formula	space group	theory	result
BiScO₃	R3c	HSE06 with spin-orbit coupling	difference between the minimum direct gap and the fundamental gap (HSE06+SOC) 0.07 eV; valley splitting at the valence band maximum (HSE06) 11 meV; proportion of Rashba-type spin texture at the CB edge calculated with HSE06 71 %
Tl₄PbO₃	Cm	HSE06 with spin-orbit coupling	difference between the minimum direct gap and the fundamental gap (HSE06+SOC) 0.00 eV
YBiO₃	R3c	HSE06 with spin-orbit coupling	difference between the minimum direct gap and the fundamental gap (HSE06+SOC) 0.15 eV; valley splitting at the valence band maximum (HSE06) 0.000 meV; proportion of Rashba-type spin texture at the CB edge calculated with HSE06 67 %
PbAl₆P₆Te₂S₂₄	P1	HSE06 with spin-orbit coupling	difference between the minimum direct gap and the fundamental gap (HSE06+SOC) 0.23 eV